According to PBEsol (partly with r2SCAN force constants) + T-matrix and Boltzmann transport, Sb on Ga's site in ZnInGaO4 (space group R3m) (ordered model, charge +2, no free-carrier scattering, 1e20 defects/cm³, averaged over directions) (remark: the same calculation in r2SCAN missed its lab check on dopants that give free carriers; the defect's scattering is probably a little low; the real, disordered material conducts heat much less well) has a lattice thermal conductivity at 300 K with a boundary scattering length of 20 nm of 4.84 W m⁻¹ K⁻¹, a lattice thermal conductivity at 300 K with a boundary scattering length of 100 nm of 8.40 W m⁻¹ K⁻¹ and a lattice thermal conductivity at 300 K with a boundary scattering length of 1000 nm of 14.3 W m⁻¹ K⁻¹. At the transition-state theory on optB88-vdW//r2SCAN+rVV10 level, (benzene)(1,3-cyclohexadiene)ruthenium adsorbed on a full inhibitor layer of butanethiol (bound by BuSH → C4H9S* + ½ H2; 5.6 per nm²) on clean TiN(100) surface (1.78 nm² cell, gas at 10 Pa) (remark: not checked against measurements; its electronic state is in doubt; the reference layer relaxed to a lower form; with estimated vibrations) shows a log10 of the equilibrium fractional coverage by the intact molecule at 250 °C, ignoring reactions of -9.0. According to ωB97M-V//ωB97X-D3(BJ), the protolytic elimination of CH4 from Zn(CH3)2 + HI to form Zn(CH3)I in the gas phase has a κ_Eckart (highest TS, 100 °C) of 1.6, a κ_Eckart (highest TS, 200 °C) of 1.3, a κ_Eckart (highest TS, 300 °C) of 1.2 and a κ_Eckart (highest TS, 400 °C) of 1.1. According to DD-PBE0, oxygen vacancy in 1:4:1 amorphous In-Ga-Zn oxide (In:Ga:Zn cation ratio) (174-atom sample no. 4, Fermi level at the conduction band minimum, against ½O2) (remark: a learned potential made the glass; not checked against measurements) has a formation energy at the most stable site in charge state +2 of 3.86 eV and a formation energy at the most stable site in charge state 0 of 2.35 eV.